At the r²SCAN with semicore states level, an O atom (bonded to 1 In and 3 Zn at 1.99 to 2.13 Å) in amorphous InGaZnO4 (cooled at 3 K/ps) (defect-free, quenched sample 7) (remark: such values missed their lab check; a learned potential made the glass) shows a NQCC C_Q for ¹⁷O of 2.47 MHz.

According to r²SCAN+rVV10, individual Li atom on a substrate-free, vacancy-free h-BN single layer (transition-state structure for through-plane migration across the sheet) has an atom-to-midplane distance of the sheet of 0.15 angstrom, a Bader charge of Li of 0.80 e, a Hirshfeld-partitioned spin magnetization on Li of 0.05 μ_B, a N↑ − N↓ of 1 μ_B, a d_min(Li–N) of 1.55 angstrom and a d_min(Li–B) of 1.66 angstrom.

According to r²SCAN+rVV10, a C atom (bonded to 3 H and Ga; C-Ga 1.99 Å) of intact adsorbed GaMe3 on clean α-Al2O3(0001) (surface concentration Γ = 0.73 nm⁻²) (remark: at best metastable, as a reacted form is lower) has a min. C-H bond distance of 1.09 angstrom, a maximum C–H bond length of 1.11 angstrom and a Δz above the uppermost heavy atom of the adsorbate-free surface of 2.5 angstrom.

At the r²SCAN+rVV10 level, an N atom (in C12H33HfN4; bonded to 2 C and Hf; one of 3 alike) of reacted Hf(NEtMe)4 (turned into C12H33HfN4 (with H from the slab, on O)) on a-SiO2 with OH coverage of 4.1 nm⁻² (surface concentration Γ = 0.69 nm⁻²) (remark: one small patch, and a learned potential made the glass; the surface is metastable, as it has a lower form; other products may be lower) shows a min. N-C bond distance of 1.44 angstrom, a maximum N–C bond length of 1.46 angstrom, a bond distance R(N–Hf) of 2.04 angstrom and a Δz above the uppermost heavy atom of the adsorbate-free surface of 1.6 angstrom.

According to LAK on r²SCAN geometries, an O atom (bonded to 1 In and 2 Zn at 1.92 to 2.11 Å) in non-crystalline In–Ga–Zn oxide with [In]:[Ga]:[Zn] = 1:1:2 (non-defective cell, melt-quench realization 4) (remark: such values missed their lab check; a learned potential made the glass) has a NQCC C_Q for ¹⁷O of -1.35 MHz.

According to rev-vdW-DF2, CH2CHCHC(ads) → CHCHCHC(ads) + H(ads) on hexagonal MoSi2(10-11) (Si termination) (remark: this method missed its lab check; the barrier may be too low, as DFT didn't follow the whole path) has an activation energy (Ea) relative to the adsorbed reactant state of 0.88 eV.

At the DFT (LDA) level, perovskite SrTiO3:Y,Ta (1 Y_Ti + 1 Ta_Ti per 4 f.u.) (lowest-energy configuration found, zero stress, space group P1, pseudocubic axes with a ≤ b ≤ c) (remark: the same calculation in r2SCAN+rVV10 missed its lab check; the cell is polar, so this may be a frozen ferroelectric's response; omits the quantum motion that keeps real SrTiO3 non-polar) shows a soft-mode frequency (E ∥ a) of 70 1/cm, a soft-mode frequency along the b axis of 230 1/cm, a frequency of the soft mode polarized along c of 86 1/cm, a ratio of the soft-mode dielectric strength to the ionic permittivity along a of 0.37, a b-axis soft-mode contribution normalized to the b-axis ionic dielectric constant of 0.22 and a Δε_soft/ε_ion along c of 0.11.

According to CCSD(T)//ωB97X-D3(BJ), gaseous NCl2Br (name: bromodichloroamine) has a first vertical ionization energy of 10.17 eV.

At the r²SCAN+rVV10 level, polar orthorhombic (Pca21) Hf0.5Zr0.5O2 with Sm on 12.5% of the cation sites and compensating vacancies on 3.12% of the O sites (stress-free, one quasi-random Hf14Zr14Sm4O62 cell, single domain, axis 1 the long one and 3 along the polarization as counted from fluorite) (remark: not checked against measurements; the polar phase is strongly distorted; functionals disagree widely) shows a piezoelectric coefficient e33 of 0.08 C/m2.

According to transition-state theory on ωB97M-V//r²SCAN+rVV10, the reaction H2O(g) → OH* + H* (dissociative adsorption; OH goes to the Si atom and H to the C atom) at an atom of a step's edge and a top atom bonded to it (bare C and bare Si) on otherwise H-passivated 4H-SiC(0001) surface with bilayer-high steps (2.62 nm² surface cell) (remark: r2SCAN+rVV10 missed its lab check on barriers) has a log₁₀ of the first-order rate constant for reaction from the adsorbed state, in s⁻¹, at 1100 °C of 11.7, a log₁₀ of the first-order rate constant for reaction from the adsorbed state, in s⁻¹, at 1350 °C of 11.9 and a log₁₀ of the first-order rate constant for reaction from the adsorbed state, in s⁻¹, at 1600 °C of 12.0.

At the HSE06 on r²SCAN geometries level, an O atom (bonded to 2 Ga and 1 Zn; 3.67 Å from the defect) at an O vacancy holding one H (charge -1; as H on metal; the missing O was bonded to 1 In, 1 Ga and 2 Zn; nearest metals Zn at 1.4 Å, Ga at 1.6 Å, Zn at 2.3 Å, In at 2.4 Å and Ga at 3.4 Å) in non-crystalline In–Ga–Zn oxide with [In]:[Ga]:[Zn] = 1:3:2 (remark: such values missed their lab check; a learned potential made the glass; it may ionize in a larger cell; metals trap two of the electrons, and in HSE06 such forms are almost never as stable as charge +1) shows a NQCC C_Q for ¹⁷O of 4.50 MHz.

According to r²SCAN with HSE06 band edges, N_F in rhombohedral yttrium oxide fluoride (remark: the host's gap may be too narrow) has a (2-/-) thermodynamic transition level above the valence band edge of 3.26 eV and a (2-/-) thermodynamic transition level below the conduction band edge of 3.38 eV.

At the rev-vdW-DF2 level, C adsorbed on Nb(110) (C coverage 1.6 atoms/nm², lowest-energy site) shows a lowest of the three vibrational frequencies of C (host atoms fixed) of 302 1/cm, a frequency ν of the second stiffest of the three localized C modes with the host held fixed of 503 1/cm and a highest of the three vibrational frequencies of C (host atoms fixed) of 743 1/cm.

According to ωB97X-D3(BJ), the transition state for gas-phase ligand exchange between B(CH3)3 and AlCl3 to give BCl(CH3)2 and Al(CH3)Cl2 (via the spin-singlet route) has an abs(ν_imag) of 244 1/cm and a q_Hirshfeld (first reactant fragment) of 0.05 e.

At the LAK on r²SCAN geometries level, an O atom (bonded to 3 In and 1 Zn; 3.17 Å from the defect) at an O vacancy (charge 0; the missing O was bonded to 2 In and 1 Ga; nearest metals In at 1.7 Å, In at 2.3 Å, Ga at 2.4 Å, Ga at 3.1 Å and Zn at 3.5 Å) in non-crystalline In–Ga–Zn oxide with [In]:[Ga]:[Zn] = 3:1:2 (remark: such values missed their lab check; a learned potential made the glass; it may ionize in a larger cell) shows a NQCC C_Q for ¹⁷O of 3.08 MHz.

According to PBE0-D3(BJ), the gas-phase reaction WCl6 + HF → WFCl5 + HCl has a reaction enthalpy change, ΔH_rxn (298 K) of -18.0 kJ mol⁻¹ and a reaction entropy at 298 K and 1 bar of 18 J/(mol K).

At the PBE0-D3(BJ)/SMD//B3LYP-D4 level, cleavage of the Si–C bond in Si(OH)3-CH3, a molecular model of low-k organosilicate glass, by aqueous HF (microsolvated by 3 extra waters, 1 mol/L etchant, associative route) (remark: this method missed its lab check) shows a largest free energy barrier at 25 °C measured from the reactants or any preceding minimum of 159.4 kJ mol⁻¹ and a log10 of the pseudo-first-order Eyring rate constant per bond in s⁻¹ at 25 °C and 1 mol/L etchant of -15.1.

At the PBE0-D3(BJ)//ωB97X-D3(BJ) level, the gas-phase dissociative ionization e⁻ + WCl5(NHMe) → WCl4(NHMe)⁺ + Cl + 2 e⁻ (remark: not checked against measurements) shows a thermodynamic threshold (T = 0 K) of 10.16 eV.

According to PBEsol ΔSCF on r²SCAN+rVV10 geometries, a Cl atom (in Cl2P; bonded to P, and to Ni of the surface) of reacted PCl3 (split into Cl2P (on Ni and Si) and Cl (on Si)) on pristine (010) facet of Pnma NiSi (smallest lattice constant b) (surface concentration Γ = 0.89 nm⁻²) (remark: its lab check passed, but had no case like this; the thin slab distorts; the surface is metastable, as it has a lower form; other products may be lower) has a Cl 2p3/2 BE (vs. EF, one-point calibration to experiment) of 199.39 eV.

According to r²SCAN+rVV10, the TaC(100)-supported Cu_5 cluster (bare support) (no chemical reaction with the support) (remark: this method missed its lab check) has an energy of the heaped or upright form less the flat-lying form of -0.12 eV.

According to DFT-r2SCAN, Al_Pb in tetragonal lead titanium oxide (P4mm, tetragonal) has a nearest-neighbor Al-O distance (charge state +1) of 1.80 angstrom, an off-center displacement of Al (charge state +1) of 1.30 angstrom, a nearest-neighbor Al-O distance (charge state 0) of 1.80 angstrom and an off-center displacement of Al (charge state 0) of 1.32 angstrom.

At the DFT-PBEsol level, calcium-doped tetragonal HfO2 (space group P42/nmc) with Ca on 9.38% of its cation sites and compensating vacancies on 4.69% of its O sites (relaxed lattice parameters and positions (zero stress), one Hf29Ca3O61 SQS, no configurational averaging) (remark: the same calculation in r2SCAN+rVV10 missed its lab check; the polar phase is strongly distorted; a more distorted form of the stress-free polar phase is lower; the tetragonal cell is distorted, and is tetragonal only on average; nearer to cubic than to tetragonal) shows a ΔE relative to the polar Pca2_1 phase of -49.2 meV per formula unit.

At the CCSD(T)//ωB97X-D3(BJ) level, the gas-phase EI fragmentation MoO2H + e⁻ → [Mo(O)H]⁺ + O + 2e⁻ (remark: not checked against measurements; some of this molecule's thresholds have a large triples correction) shows a thermodynamic threshold (T = 0 K) of 14.40 eV.

At the DD-PBE0 level, an O vacancy holding one H in amorphous In-Ga-Zn oxide (In:Ga:Zn = 2:1:2) (remark: a learned potential made the glass; not checked against measurements; in r2SCAN it would probably ionise first at some sites) shows a site-to-site spread (SD) of the lowest single-jump barrier, metal-site H to OH, q = +1 of 0.31 eV.